| Crystal | Symmetry | Case | Functional | Remark | Result |
|---|---|---|---|---|---|
| GaN (gallium(III) nitride) | P6_3mc | Co_Ga at an a-type edge threading dislocation, Burgers vector 1/3⟨11-20⟩, line along [0001], glide plane (1-100), core structure: 8 ring, one defect per 10.4 Å of line | r2SCAN meta-GGA | not checked against measurements | (0/-1) transition level above the bulk valence band maximum for the defect at the dislocation core 1.46 eV; charge transition level ε(+1/0) in the bulk, relative to the VBM 0.14 eV; charge transition level ε(0/-1) in the bulk, relative to the VBM 1.27 eV |
| Sc on S's site in free-standing monolayer 2H-MoS2 | - | - | dielectric-dependent range-separated hybrid r²SCAN | - | most stable charge state for E_F at midgap 0.00 e; most positive stable charge state 1 e; lower end of the range of stable charges -1 e |
| W in the Σ19 (331)[1-10] symmetrical tilt grain boundary of fcc Cu | - | GB solute coverage = 0.9 atoms nm⁻² | GGA-PBEsol | the same calculation in r2SCAN missed its lab check | impurity segregation energy at its preferred segregation site, relative to its preferred site in bulk copper (negative if bound) -0.39 eV |
| second transition state in the aqueous cleavage of the Ge-O bond of Ge(OH)3-OSiH3 (a cluster model of SiGe's oxide) by oxalic acid | - | 3 further explicit waters, etchant at 1 mol/L, associative path; at this point: H transfer | B3LYP-D4/C-PCM | - | r(Ge–O_leaving) 1.818 Å; imaginary frequency magnitude 557 cm⁻¹ |
| 4H-silicon carbide | - | carbon-titanium pair (C_{i}–Ti_{Si}), polytype 4H, quasicubic (k) Si lattice site, defect charge -1, total spin 1/2, point group ≈ Cs | HSE06 hybrid DFT | - | summed spin population Σρ(C) 0.69 electrons; summed spin population Σρ(Si) 0.18 electrons; summed spin population Σρ(Ti) 0.12 electrons |
| p(2×2) asymmetric-dimer reconstruction of clean Ge(100) | - | C atom (bonded to H and 2 C, and to Ge of the surface; one of 2 alike) of intact adsorbed Ru(EtCp)2, at a coverage of 0.78/nm² | r²SCAN ΔSCF on r²SCAN+rVV10 geometries | its lab check passed, but had no case like this; partly dissociated, with a bond stretched by over 18% | C 1s core-level binding energy (CLBE, from the surface's pre-adsorption vacuum level, aligned to one measured peak) 289.15 eV |
| GaAs (gallium(III) arsenide) | - | tellurium-boron pair (TeAs–BGa), charge +1, C3v symmetry, atom: the defect's B, with 3 As and 1 Te as neighbours | r2SCAN meta-GGA | - | on-site force constant along the stiffest axis (all other atoms fixed) 10.3 eV/Å²; self-force constant along the middle principal axis with the rest of the lattice frozen 10.3 eV/Å²; on-site IFC (softest axis, other atoms fixed) 6.87 eV/Å² |
| (2×1)-reconstructed Si(100) surface with each dimer atom capped by a single H | - | etch step (*Si)2(*SiH)Si• + Br2(g) → (*Si)2(*SiH)SiBr + Br(g) (the dangling bond taking Br from Br2), supercell cross-section 1.18 nm² | HSE06-D3(BJ)//r²SCAN+rVV10 with a ωB97M-V cluster correction | r2SCAN+rVV10 missed its lab check on barriers; its electronic state is in doubt; no saddle was found; semilocal DFT tends to lower or remove radicals' barriers | ΔE_overall (maximum of later-state minus earlier-state energy, incl. desorption) 0.37 eV |
| the aqueous reaction H2O + Sc(OH)2(NHScF2(H2O))(H2O) → Sc(OH)2(NH2)(H2O) + ScF2(OH)(H2O) | - | undissociated molecules at 1 mol/L in pure water, no explicit solvent | PBE0-D3(BJ)/SMD//B3LYP-D4 | checked against only a few measurements | free energy of reaction ΔG_r (T = 25 °C) -43.7 kJ mol⁻¹ |
| hydroxylated α-cristobalite SiO2(101) (single silanols, 4.9 OH/nm²) | - | O atom (in a molecule with no bond to the surface; bonded to H and C; accepting an H bond from O, donating an H bond to O; one of 2 alike) of intact adsorbed ethylene glycol, at a coverage of 0.61/nm² | r²SCAN ΔSCF on r²SCAN+rVV10 geometries | its lab check passed, but had no case like this | O 1s core-level binding energy (CLBE, from the surface's pre-adsorption vacuum level, aligned to one measured peak) 539.03 eV; oxygen 1s core-electron binding energy shift (ΔCEBE) from the same level in the substrate 1.06 eV; O 1s XPS shift due to initial-state effects, measured from the substrate's own peak 0.56 eV; ΔBE_final(O 1s) vs. substrate peak 0.50 eV |
| pristine β-Si3N4(0001) | - | N atom (in C10H29N5Ta; bonded to 2 C and Ta; N-C 1.45 to 1.46 Å, N-Ta 2.06 Å; one of 2 alike) of reacted Ta(NMe2)5 (split into C8H23N4Ta (on N and Si), H (on N) and C2H6N (on Si)), at a coverage of 0.67/nm² | HSE06 ΔSCF on r²SCAN+rVV10 geometries | its lab check passed, but had no case like this; the surface is metastable, as it has a lower form; other products may be lower | N 1s core-level binding energy (CLBE, from the surface's pre-adsorption vacuum level, aligned to one measured peak) 403.98 eV; nitrogen 1s core-electron binding energy shift (ΔCEBE) from the same level in the substrate 1.32 eV |
| the reaction Rh(CF3C(O)CC(CF3)O)(CO)2* → Rh(CO)2* + CF3C(O)CC(CF3)O* on Rh(211) | - | - | rev-vdW-DF2 | this method missed its lab check; the barrier may be too low, as DFT didn't follow the whole path | activation energy from the adsorbed reactant 0.77 eV |
| ZrSiO4 (zirconium orthosilicate) | I4_1/amd | aluminum-aluminum pair (AlSi–AlSi), charge -1, spin 1/2, about Cs symmetry, nucleus: Si with 4 O at 1.62 to 1.63 Å, 3.55 Å from the atom with the most spin, mean of 2 alike | PBEsol on HSE06 geometries | this charge is never the stable one | spin-up minus spin-down electron count in the atom's Voronoi cell -0.001 electrons |
| amorphous multicomponent oxide with In, Ga and Zn cations in a mole ratio of 4:1:1 | - | O atom (neighbours Zn at 1.96 Å (which has 4 O), In at 2.13 Å (5 O), In at 2.16 Å (4 O), In at 2.24 Å (5 O); 2.76 Å from the defect) at an O vacancy holding one H (charge +1; as H on metal; the missing O was bonded to 3 In; nearest metals In at 2.1 Å, In at 2.2 Å, In at 2.2 Å, In at 3.0 Å and In at 3.5 Å) | r2SCAN meta-GGA | not checked against measurements; a learned potential made the glass; without the cell's charged background, about 0.2 eV higher per unit of positive charge; with the core hole its sign may differ | initial-state O 1s binding energy relative to the average for oxygen in the defect-free film 1.06 eV; initial-state ΔBE(O 1s) vs. the same atom without the defect 0.44 eV |
| Si–Si backbond rupture by NH2O⁻ in an aqueous medium at a Si(111) site modeled as a Si(OH)-Si corner of a Si10 cage with H termination | - | 3 extra explicit H2O, [etchant] = 1 M, associative pathway | LC-ωPBE-D3(BJ)/SMD//B3LYP-D4 | this method missed its lab check; the change with temperature is unreliable | common logarithm of the transition-state theory (TST) rate per bond per second in 1 molar etchant at 80 °C 3.8 |
| Mo(CH2CHCHCH2)2(CH2CHCHCH)(ads) → Mo(CH2CHCHCH2)2(ads) + CH2CHCHCH(ads) on Mo(110) | - | - | r²SCAN+rVV10//rev-vdW-DF2 | this method puts whole depositions too far uphill | reaction energy with each species adsorbed separately 0.13 eV |
| Ni-site Zn in amorphous Ni50Zr50 | - | averaged over sites | PBEsol on r²SCAN geometries | the same calculation in r2SCAN missed its lab check; a learned potential made the glass; only 1 site gave a value; sites were chosen for an easy hop of the host's atom | difference in vacancy-mediated diffusion activation energy from Ni self-diffusion, taken as barrier difference less vacancy binding energy -0.04 eV |
| adsorbate-free Ru(0001) | - | Mo atom (bonded to 4 N, and to Ru of the surface) of intact adsorbed Mo(NtBu)2(NMe2)2, at a coverage of 0.63/nm² | RPBE ΔSCF on r²SCAN+rVV10 geometries | not checked against measurements; partly dissociated, with a bond stretched by over 18%; less sure for a transition metal in a compound | core-level Mo 3d5/2 binding-energy shift (relative to Mo bonded to 4 N in gaseous Mo(NtBu)2(NMe2)2, after adding the adsorbate-free surface's work function) -1.31 eV |
| vitreous Al2SiO5 | - | one Ne atom, at one cell's bottleneck, in a ring of 3 Al, 3 Si and 6 O atoms, centred 1.69 Å from the nearest atom of the undisturbed glass, closest contact Ne to O 2.36 Å, at the transition state | r²SCAN+rVV10 | a learned potential made the glass | harmonic wavenumber ν̃ of the highest-frequency guest mode in a rigid glass matrix 360 cm⁻¹; harmonic vibrational frequency of the guest's 2nd highest mode with the glass atoms frozen 230 cm⁻¹ |
| TiN (100) surface, bare before adsorption, with 11.2 × 10¹⁴ S atoms/cm² adsorbed | - | 0.71 nm^2 surface supercell | rev-vdW-DF2//r²SCAN+rVV10 | a rebuilt layer, which a real surface needn't reach | E_vac − E_F 6.20 eV; Φ(modified) − Φ(unmodified) 3.01 eV |
| C adatom dangling bond above a second-layer C, backed by three Si, near the SiO2/4H-SiC interface on the polar faces | - | 0.5 Å into the amorphous SiO2 from interface 1, the Si face, (0001), of 4H-SiC against SiO2, total charge 0, reaction: C• + H2 → C-H + H | HISS | one path at one site in one model; the same calculation in HSE06 missed its lab check | total-energy change from separated reactants to separated products -0.17 eV |
| single I-for-Ni substitution in the top atomic plane of a ferromagnetic Ni(100) slab | - | I moves off-site on relaxation | rev-vdW-DF2 | metastable, as the impurity lies lower away from the site | height h of I above the top atoms of the bare surface 1.30 Å; off-site relaxation distance of iodine 1.30 Å; I–Ni nearest-neighbour distance 2.71 Å; AIM atomic charge q_I -0.17 e; shift in the total slab moment -1.1 μB; maximum displacement of the host atoms 0.08 Å |
| alpha-quartz GeO2 | P3121 | Al on Ge's site next to F on O's site, charge 0, atom: Al with 3 O at 1.70 to 1.72 Å and 1 F at 1.87 Å, part of the defect | PBEsol ΔSCF on r²SCAN geometries | such values missed their lab check, which had only other elements | Al 2p binding energy minus that of aluminum substituting for germanium in charge state -1 1.60 eV |
| gaseous Hf(CF3)(NMe2)3 | - | name: tris(dimethylamido)(trifluoromethyl)hafnium | binary-encounter-Bethe (BEB) theory on Hartree-Fock orbitals with an ωB97M-V threshold | not checked against measurements | total cross section for ionization by electron impact at 70 eV 30.2 Å²; total cross section for ionization by electron impact at 100 eV 30.2 Å²; total cross section for ionization by electron impact at 200 eV 25.0 Å²; total cross section for ionization by electron impact at 500 eV 15.2 Å²; total cross section for ionization by electron impact at 1000 eV 9.33 Å² |
| Al3Li | Pm-3m | one added atom of aluminum, occupying a Li site after displacing its Li atom | r²SCAN + dilute-defect thermodynamics | not checked against measurements | low-temperature effective formation energy at exact stoichiometry 2.36 eV |
| gaseous Pt(OH)(hfac) | - | name: (hexafluoroacetylacetonato)(hydroxo)platinum | G0W0@ωB97X-D3(BJ)//ωB97X-D3(BJ) | not checked against measurements | binding energy of occupied level 1 counted down from the HOMO, degenerate levels counted once 9.3 eV; binding energy of occupied level 2 counted down from the HOMO, degenerate levels counted once 9.7 eV; binding energy of occupied level 3 counted down from the HOMO, degenerate levels counted once 10.0 eV; binding energy of occupied level 4 counted down from the HOMO, degenerate levels counted once 10.2 eV; binding energy of occupied level 5 counted down from the HOMO, degenerate levels counted once 11.1 eV; binding energy of occupied level 6 counted down from the HOMO, degenerate levels counted once 11.7 eV |
| W–O bond cleavage in WO2(OH)-OWO2OH (WO3 cluster model) by acetic acid in aqueous solution | - | 3 additional explicit waters, etchant concentration 1 mol L⁻¹, via initial coordination of the entering ligand to the metal, not the lowest route located | ωB97M-V/C-PCM//B3LYP-D4 | this method missed its lab check; the metal has fewer neighbors than in many solids, so may react far more easily than its film; the metal may hold too few waters; ωB97M-V's barriers on metals are below measured ones; forms with a further bridge, which can be much lower, were left out | Gibbs free energy barrier at 25 °C (largest rise from the reactants or any preceding minimum) 45.4 kJ mol⁻¹ |
| HfZrO4 | Pc | Sr on Hf's site next to a vacancy of O, polar orthorhombic phase, Hf and Zr in alternate (001) planes, charge -2, on the O site with 2 Hf at 2.04 to 2.13 Å and 1 Zr at 2.17 Å, atom: O with 2 Zr at 2.08 to 2.22 Å, 1 Hf at 2.12 Å and 1 Sr at 2.52 Å, 2.5 Å from the defect | r²SCAN ΔSCF | such values missed their lab check | O 1s core-level shift relative to the same site in the perfect crystal -0.79 eV; O 1s BE shift referenced to the mean over O sites in the pristine host -0.56 eV; initial-state term of ΔE_B(O 1s) (defective minus perfect crystal, same site) -0.76 eV; screening contribution to the O 1s binding-energy shift with respect to the corresponding site in the pristine crystal -0.03 eV |
| hydrolytic cleavage in water of the silicon–fluorine bond on a halogen-etched silicon surface modeled as a Si(SiH3)3–F cluster | - | in neat water with 4 additional explicit waters, associative route | PBE0-D3(BJ)/SMD//B3LYP-D4 | this method missed its lab check; in ωB97M-V/SMD it lies below a neighboring minimum, so is no barrier from that side | relative free energy of the second transition structure (H transfer) at 25 °C, with the sum of the isolated reactants set to zero 66.9 kJ mol⁻¹; ΔG of TS3 vs. separated reactants (Si-F bond breaking, 3 H transfers, 25 °C) 72.6 kJ mol⁻¹ |
| amorphous multicomponent oxide with In, Ga and Zn cations in a mole ratio of 1:1:4 | - | O atom (bonded to 1 In and 3 Zn; 3.95 Å from the defect) at interstitial H (charge -1; as a hydroxyl; nearest metals Zn at 2.4 Å, Ga at 2.6 Å, Zn at 2.6 Å, Ga at 2.7 Å and Zn at 2.8 Å) | HSE06 on r²SCAN geometries | such values missed their lab check; a learned potential made the glass; the structure isn't a minimum in HSE06; it may ionize in a larger cell; metals trap two of the electrons, and in HSE06 such forms are almost never as stable as charge +1; includes a lasting rearrangement of the glass | nuclear quadrupole coupling constant C_Q of ¹⁷O -2.21 MHz |
| Pt (platinum) | Fm-3m | substitutional S on the Pt site at the (111) intrinsic stacking fault | r2SCAN meta-GGA | this method missed its lab check; a lower structure may be missing | change in fault energy per 1% of sites, estimated for a dilute random solid solution -23.4 mJ/m² |
| monoclinic ZrO2 | P21/c | Ga on Zr's site next to Ga on Zr's site, charge -1, spin 1/2, about C1 symmetry, nucleus: Zr with 7 O at 2.03 to 2.29 Å, 2.2 Å from the atom with the most spin | PBEsol on HSE06 geometries | this charge is never the stable one | quadrupolar coupling constant of ⁹¹Zr 28.5 MHz; spin-up minus spin-down electron count in the atom's Voronoi cell -0.007 electrons |